IrF5 adsorbed on Ir(211) by rev-vdW-DF2 (remark: this method missed its lab check on binding energies) → harmonic free energy of adsorption at 10 Pa (200 °C) -2.96 eV, harmonic free energy of adsorption at 10 Pa (300 °C) -2.65 eV, harmonic free energy of adsorption at 10 Pa (400 °C) -2.35 eV
Al(CH3CH(CH2)CH3)F2 adsorbed on Al/Ir-terminated IrAl(110) by r2SCAN+rVV10//rev-vdW-DF2 (remark: the same calculation in rev-vdW-DF2 missed its lab check on binding energies) → harmonic free energy of adsorption at 10 Pa (200 °C) -1.05 eV, harmonic free energy of adsorption at 10 Pa (300 °C) -0.76 eV, harmonic free energy of adsorption at 10 Pa (400 °C) -0.47 eV